MoSrAsO6 (No. 149)
functional: HSE06
computed least direct gap: 2.15 eV